Simulation summary

Compound; Symmetry; Case; Method; Mean Co–neighbor distance (4 nearest neighbors) [Å]; Mean Ni–neighbor distance (4 nearest neighbors) [Å]
Mn2CoNiSi2; P2_1/c, #14; superlattice, 2/2 stacking; PBEsol; 2.237; 2.247